{"formula": "Si(100)-(2×1) passivated with one F per dimer atom (two per dimer)", "case": "etch step (*Si)2(*SiF)Si• + CF4(g) → (*Si)2(*SiF)SiF + CF3(g) (the dangling bond taking F from CF4), 1.18 nm² cell", "xc": "HSE06-D3(BJ)//r²SCAN+rVV10", "remark": "not checked against measurements", "ΔE_ads before reaction (negative if bound) [eV]": -0.16, "ΔEr from isolated reactants to desorbed products [eV]": -0.04, "ΔE from separated reactants to adsorbed products, prior to desorption [eV]": -0.21, "energy of the desorbed gaseous product relative to its adsorbed state [eV]": 0.16}
{"formula": "a-SiO2 with 4.1 surface OH sites per nm²", "case": "etch step (*O)2SiF2 + PF5(g) → (*O)SiF3 + *OPF4 (PF5 breaking the Si-O back bond; once the site has reacted with 1 HF), at the Si that starts bonded to F at 1.57, F at 1.58, O at 1.59 and O at 1.61 Å, whose 1.59 Å bond breaks, 1.45 nm² cell", "xc": "rev-vdW-DF2//r²SCAN+rVV10", "remark": "not checked against measurements; one patch of a glass that a learned potential made; one site of one small amorphous model; the surface is metastable, as it has a lower form", "ΔE_ads prior to reaction (< 0 when bound) [eV]": -0.44, "ΔE_rxn from isolated reactants to product [eV]": -0.52}